{"formula": "MgBiO3", "sg": "P21/c, monoclinic", "xc": "r2SCAN", "distance to the next valence band [eV]": 0.00}
{"formula": "PbCd2UO6", "sg": "R-3", "xc": "r2SCAN", "distance to the next valence band [eV]": 0.68}
{"formula": "Ag6W3O20Te4", "sg": "C2/c, monoclinic", "xc": "r2SCAN", "distance to the next valence band [eV]": 0.00}
{"formula": "Sc2Cs3Cl9", "sg": "R-3c, rhombohedral", "xc": "r2SCAN+rVV10", "distance to the next valence band [eV]": 0.04}
{"formula": "Ca(SCN)2·2H2O", "sg": "Pnma, orthorhombic", "xc": "r2SCAN+rVV10", "distance to the next valence band [eV]": 0.00}
{"formula": "MgAg2O4", "sg": "I41/a, tetragonal", "xc": "r2SCAN", "distance to the next valence band [eV]": 0.00}
{"formula": "C8H2O4Cl4", "sg": "P21/c", "xc": "r2SCAN+rVV10", "distance to the next valence band [eV]": 0.00}
{"formula": "ErNaK2Br6", "sg": "P21/c, monoclinic", "xc": "r2SCAN+rVV10", "distance to the next valence band [eV]": 0.00}
{"formula": "LiH2PO3", "sg": "Pna21", "xc": "r2SCAN", "distance to the next valence band [eV]": 0.00}
{"formula": "C4H6FN3Zn", "sg": "I-42d", "xc": "r2SCAN+rVV10", "distance to the next valence band [eV]": 0.00}
{"formula": "Ge2IF3", "sg": "C2221", "xc": "r2SCAN+rVV10", "distance to the next valence band [eV]": 0.10}
{"formula": "La2Cd2SbPO2", "sg": "P4mm", "xc": "r2SCAN", "distance to the next valence band [eV]": 0.00}
{"formula": "V2U2Cs4O13", "sg": "Pmmn, orthorhombic", "xc": "r2SCAN", "distance to the next valence band [eV]": 0.00}
{"formula": "CdLi2O2", "sg": "P-3m1, trigonal", "xc": "r2SCAN", "distance to the next valence band [eV]": 0.00}
{"formula": "ordered Cs1.5Rb0.5MgPb", "sg": "Pm, monoclinic", "xc": "r2SCAN", "distance to the next valence band [eV]": 0.04}
{"formula": "GaIn2TlCl4", "sg": "P2/m, monoclinic", "xc": "r2SCAN+rVV10", "distance to the next valence band [eV]": 0.21}